Compound & Space group & Case & Functional & Remark & Result \\
\hline
W & Im-3m & free-standing 0.94 nm diameter [111] nanowire, 12 atoms/cell, 300 K, I ∥ wire axis & PBEsol + non-self-consistent spin-orbit coupling on rescaled r2SCAN geometries & not checked against measurements & ballistic conductance (Fermi level shifted by -0.2 eV) 10.7 G₀; ballistic conductance (Fermi level shifted by -0.1 eV) 10.6 G₀; ballistic conductance (Fermi level shifted by +0.1 eV) 11.6 G₀; ballistic conductance (Fermi level shifted by +0.2 eV) 12.0 G₀ \\
wurtzite GaN co-doped with Be (16.7% of cation sites) and Sn (16.7% of cation sites) & - & fully relaxed Ga$_{32}$Be$_{8}$Sn$_{8}$N$_{48}$ supercell, one special quasi-random structure & r2SCAN+rVV10 & - & effective coordination number of N 3.9; mean bond length of N 1.934 Å \\
hydrogen-free a-SiOC containing 9 at.% carbon (Si$_{42}$C$_{10}$O$_{64}$ cell) & - & one HCl molecule, in the ring of 9 Si and 9 O forming one cell's limiting constriction, whose centre lies 2.43 Å from the nearest atom of the undistorted network, shortest contact 2.16 Å for H···O & rev-vdW-DF2 on r2SCAN+rVV10 geometries & not checked against measurements; the glass is a bond-switching model; for the intact gas, which may also react with the glass; the top is approximate, as no saddle converged & barrier to permeation (highest point of the easiest path through the glass, relative to the free gas) 0.75 eV; barrier to diffusion (highest point of the easiest path through the glass, relative to the lowest site) 1.26 eV \\
slab model of the orthorhombic Pca21 HfO$_{2}$ (111) surface (free-standing, 5 cation layers) & - & polar c axis, 45 Å² surface cell with 4 H$_{2}$O adsorbed per face and 1 H⁺ moved from the P+ face to the P− face & one-shot HSE06 on r2SCAN+rVV10 orbitals and geometries & not checked against measurements; the lowest empty level may be a vacuum state; some molecules are loosely bound and turn easily; sensitive to the arrangement of H; the k-mesh can miss a band edge & electron affinity (polarization's positive face) 1.55 eV; electron affinity (polarization's negative face) 0.55 eV; computed band gap (counting any surface states) 5.39 eV \\